Al₂SnTe (space group I4̄2d, tetragonal) | r2SCAN+rVV10 and r2SCAN | centre wavenumber of the strongest Raman band 278 1/cm | integrated intensity of the strongest Raman line as a percentage of the total 53 | scattering efficiency of the strongest Raman-active phonon 9000 ×10⁻⁹ per cm per sr | total Raman scattering efficiency 17000 ×10⁻⁹ per cm per sr | ⟨ε_∞⟩ 11.38
Hf (space group P6/mmm) | r²SCAN | centre wavenumber of the strongest Raman band 117 1/cm
Ba2SiTe4 (space group P21/m) | r2SCAN+rVV10 and r2SCAN | centre wavenumber of the strongest Raman band 159 1/cm | integrated intensity of the strongest Raman line as a percentage of the total 46 | scattering efficiency of the strongest Raman-active phonon 4200 ×10⁻⁹ per cm per sr | total Raman scattering efficiency 9100 ×10⁻⁹ per cm per sr | ⟨ε_∞⟩ 6.48
YBO2Te (space group Cmc21) | r²SCAN | centre wavenumber of the strongest Raman band 184 1/cm | integrated intensity of the strongest Raman line as a percentage of the total 50 | scattering efficiency of the strongest Raman-active phonon 240 ×10⁻⁹ per cm per sr | total Raman scattering efficiency 470 ×10⁻⁹ per cm per sr | ⟨ε_∞⟩ 4.62